First-principles data

formula  space group  case  theory  remark  result
wurtzite aluminum nitride  P63mc  zinc–hydrogen defect pair (Zn_Al–H_i), charge 0, C3v symmetry, atom: the defect's H, with 1 N and 1 Zn as neighbours  r2SCAN  -  maximum eigenvalue of the atom's 3×3 on-site Hessian block (all other atoms frozen) 42.8 eV/Å²; on-site force constant along the intermediate principal axis (all other atoms fixed) 1.14 eV/Å²; minimum principal value of the onsite force-constant tensor Φii (all other atoms clamped) 1.10 eV/Å²; ΔZPE (H − D, harmonic approximation) 79 meV
clean NiAl(110)  -  Zn atom (bonded to 2 C, and to 2 Al of the surface) of intact adsorbed ZnMe2, θ = 1.08 nm⁻²  r2SCAN+rVV10  at best metastable, as a reacted form is lower  r(Zn-C) 1.98 Å; d(Zn–Al_surf) 2.69 Å; height along the surface normal, measured from the adsorbate-free slab's topmost heavy atom 2.3 Å
rutile titanium dioxide  -  interstitial palladium (Pd_i)  HSE06  a lower state may be missing; less sure for a partly filled d or f shell; a charge may not be stable; the host's gap is unsure; this method missed its lab check  donor level (+/0) above Ev 2.92 eV; donor level (+/0) below Ec 0.49 eV
gas-phase conversion of CuI to Cu(SiH3) via silylation by SiH4 with release of HI  -  -  ωB97M-V//ωB97X-D3(BJ)  not checked against measurements  heat of reaction ΔH at 298 K 106.7 kJ/mol; ΔG_rxn (100 °C, 1 bar) 102.6 kJ/mol; ΔG_rxn (200 °C, 1 bar) 101.2 kJ/mol; ΔG_rxn (300 °C, 1 bar) 99.7 kJ/mol; ΔG_rxn (400 °C, 1 bar) 98.2 kJ/mol
Si(111), with one H on each top Si atom, then modified (H replaced by Cl: 5.2 per nm²)  -  recoil ejection of Cl from the surface, kick along the outward normal to the Cl atom, which has 1 Cl-Si bond to the surface and is outermost, 1.15 nm² cell at 0 K, one trajectory after a recoil of 4.949 eV  r2SCAN molecular dynamics  -  largest force drawing Cl back toward the surface 2.76 eV/Å; chlorine height increase Δh at peak force 0.51 Å; off-normal flight angle at the point of Cl escape 1 degrees; lateral kinetic energy of the Cl atom as it clears the surface 0.00 eV; instantaneous kinetic energy of the substrate atoms as the Cl breaks clear 0.21 eV; maximum atomic displacement in the slab as the Cl atom clears the surface 0.41 Å
dissociation of RuBr2 into RuBr and Br in the gas phase  -  -  r2SCAN-D4//ωB97X-D3(BJ)  not checked against measurements; includes a large, rough spin-orbit shift  bond dissociation energy (BDE) at 0 K 3.62 eV
decomposition of SiH3Cl* to SiH2Cl* + H* over silicon-terminated tetragonal MoSi2(112) with preadsorbed oxygen (12.1 atoms/nm²)  -  slab area 1.24 × 10⁻¹⁴ cm² per cell  r2SCAN+rVV10//rev-vdW-DF2  the same calculation in rev-vdW-DF2 missed its lab check on clean surfaces' barriers; the surface itself rearranges; the layer has a lower arrangement that the search missed; may include a further rebuilding of the surface  forward barrier Ea,fwd, referenced to the adsorbed reactant 1.55 eV; reverse activation energy relative to the separately adsorbed products 1.89 eV
V_O near the a-HfO2/a-In3GaZn2O8 interface  -  site in the amorphous In3GaZn2O8 film, 5.5 Å off interface 2, bonds to 1 gallium, 1 indium and 1 zinc  TASK  one site in one model; shallow levels aren't counted; a nearby site is lower; a lower state of another sort isn't counted; a lower structure may be missing  lowest-formation-energy charge state with the Fermi level at the valence band edge of amorphous In3GaZn2O8 2 e; thermodynamically stable charge state for EF at the a-In3GaZn2O8 CBM 0.00 e
amorphous-phase InGaZnO4  -  O atom (bonded to 1 Ga and 2 Zn; 2.90 Å from the defect) at an O vacancy holding one H (charge +1; as H on metal; the missing O was bonded to 1 In and 3 Zn; nearest metals Zn at 1.8 Å, Zn at 2.0 Å, In at 2.2 Å, Zn at 2.6 Å and Ga at 3.3 Å)  r2SCAN  such values missed their lab check; a learned potential made the glass  ¹⁷O quadrupolar coupling constant C_Q 5.63 MHz; η (EFG) 0.48
amorphous Si3N4 with 4.3 NH2 and 4.3 NH per 100 Å² of surface  -  reaction Mo(CO)6 → MoC6O6(NH2)* (in which the surface's Si-N bond parts, with what it took from the surface in brackets) at a full inhibitor layer of 1,2,4-triazole (bound by triazole + NH2* → C2H2N3* + NH3; 3.4 per nm²), less one molecule per cell,, 1.16 nm² supercell, gas pressure 10 Pa  transition-state theory on rev-vdW-DF2//r2SCAN+rVV10  not checked against measurements; its edge-sharing tetrahedra may be unusually reactive; one patch of a glass that a learned potential made; the slab has a lower form; with estimated vibrations  log10 of net reaction events per site per second at 150 °C, disregarding competing reactions -18.5; log10 of net reaction events per site per second at 250 °C, disregarding competing reactions -15.0; log10 of net reaction events per site per second at 350 °C, disregarding competing reactions -12.8
cubic platinum dialuminide  Fm-3m  cleavage fracture on (100) planes, CaF2-type, cut across a 1.47 Å interplanar gap to give one Pt- and one Al-terminated surface  r2SCAN+rVV10 on r2SCAN geometries  not checked against measurements  relaxed W_sep (1×1 cell, total for the two surfaces) 4.12 J m⁻²; rigid W_sep (both faces together, unrelaxed) 4.32 J m⁻²; maximum traction under rigid separation (estimated at the r2SCAN peak-traction opening) 23.8 GPa
CH3O* on Al/Sc-terminated Al3Sc(111)  -  -  rev-vdW-DF2  -  net charge of the adsorbed species by Bader analysis -0.96 e; ΔΦ_ads at an area of 1.16 nm² per adsorbate -0.46 eV; ω_max of the adsorbate (harmonic) 3011 cm^-1
gaseous InMe2(CH2Ph)  -  name: (benzyl)dimethylindium  ωB97X-D3(BJ)  -  smallest indium–carbon internuclear separation (central atom to ligand) 2.147 Å; longest In(center)–C(ligand) distance 2.178 Å; narrowest C–In–C angle 117 degrees; θ_max(C–In–C) 126 degrees
Mn-decorated Σ9 (114)[1-10] symmetric tilt grain boundary in bcc Mo  -  substitutional at Mo site, 4.75 solute atoms/nm²  r2SCAN + Landauer transport  this method missed its lab check on pure metals' clean boundaries; what a magnetic solute adds depends strongly on the functional; the functionals differ on the solute's moment; may not be converged  solute-induced increase in specific grain boundary resistance 0.006 fΩ m²; AR 0.897 fΩ m²; mean electron reflectivity 52.4 %; ballistic Landauer conductance per unit area 0.5847 ×10¹⁵ S/m²
amorphous In-Ga-Zn oxide (In:Ga:Zn = 1:1:2)  -  O atom (bonded to 1 In and 3 Zn at 1.92 to 2.29 Å) (the higher in coupling of 2 such), defect-free, quenched sample 6  r2SCAN with semicore states  such values missed their lab check; a learned potential made the glass  ¹⁷O quadrupolar coupling constant C_Q 3.30 MHz
fragmentation of the adsorbed Al(acac)Cl complex into surface-bound AlCl and acac species on IrAl(110) terminated by a layer of aluminum and iridium atoms  -  acac: acetylacetonate  rev-vdW-DF2  this method missed its lab check; DFT didn't follow the whole path  forward barrier Ea,fwd, referenced to the adsorbed reactant 1.43 eV
gaseous ZnCpEt  -  name: (cyclopentadienyl)(ethyl)zinc  ωB97M-V//ωB97X-D3(BJ)  not checked against measurements; the ion is at best metastable  AEA with rearrangement upon electron attachment -0.22 eV; vertical detachment energy (VDE) of the structurally rearranged anion 0.90 eV
hafnon (hafnium silicate)  -  magnesium atom occupying a hafnium lattice site (Mg_Hf), growth conditions chosen to minimise the dopant's formation energy, chemical potentials of -5.11 eV (Mg) and -9.38 eV (Hf) referenced to the elements  r2SCAN with HSE06 band edges  not checked against measurements  formation energy at the VBM for charge state 0 5.11 eV; formation energy at the VBM for charge state -2 7.20 eV; formation energy for EF in the middle of the band gap -0.05 eV
bare α-Al2O3(0001)  -  surface Al atom (bonded to 3 O, and to Cl of the adsorbate; 0.3 Å above the adsorbate-free surface's top heavy atom) beside intact adsorbed SiHCl3, coverage 0.73 per nm²  PBEsol ΔSCF on r2SCAN+rVV10 geometries  its lab check passed, but had no case like this; at best metastable, as a reacted form is lower; a bond of the surface opens  ΔBE(Al 2p3/2) vs. the substrate peak -0.07 eV
gas-phase dissociative electron attachment e⁻ + TiCp(NMe2) → TiCp + NMe2⁻  -  -  r2SCAN-D4//ωB97X-D3(BJ)  not checked against measurements; a ground state's spin is unsure  0 K thermochemical limit for the reaction 3.20 eV
monoclinic HfO2  P21/c  Sr on Hf's site, net spin 2 μB at charge +2 and 1 μB at charge +1, in a metastable form at charge +2  HSE06  the host itself traps this carrier about as well  double donor level (2+/+) above Ev 0.26 eV; double donor level (2+/+) below Ec 5.46 eV
Ru(0001) (clean surface)  -  tricarbonyl(trimethylenemethane)ruthenium adsorbed on a full inhibitor layer of iodoethane (bound by EtI → C2H4* + I* + ½ H2; 2.5 per nm²), less one molecule per cell,, 1.57 nm² of surface per supercell  optB88-vdW//r2SCAN+rVV10  not checked against measurements; the inhibitors move aside, over an unknown barrier  non-dissociative adsorption energy (negative if bound) -2.72 eV
3C-silicon carbide  F-43m  boron atom occupying a silicon lattice site (B_Si), 3C polytype, charge 0, spin 1/2, about C3v symmetry, nucleus: C with 3 Si at 1.86 Å, with the most spin  PBEsol on HSE06 geometries  -  isotropic HFCC for ¹³C 56.7 MHz; axial component b of the carbon-13 hyperfine tensor (A∥ = a + 2b) 40.5 MHz; atomic spin population (Voronoi partitioning) 0.452 electrons
gas-phase reaction Si(CH3)3(OCH3) + cyclo[NHSiH2NHSiH2] → Si(CH3)3(cyclo[NSiH2NHSiH2]) + CH3OH  -  second reactant: a molecular model of a silazane ring of two Si; surface modeled: silicon nitride  ωB97X-D3(BJ)  a structure keeps a stray imaginary mode  length of the reacting H–N bond in the second reactant 1.00 Å; H-N Mayer BO (reacting bond, reactant 2) 0.96